compound & case & functional & Bader charge of P (ground state) [e] & change in the Bader charge of P (from the perfect crystal) [e] \\
\hline
InP & Li-on-In substitution, charge -2, atom: P with 1 Li at 2.43 Å and 3 In at 2.52 Å, 2.4 Å from the defect & r²SCAN & -0.89 & -0.07 \\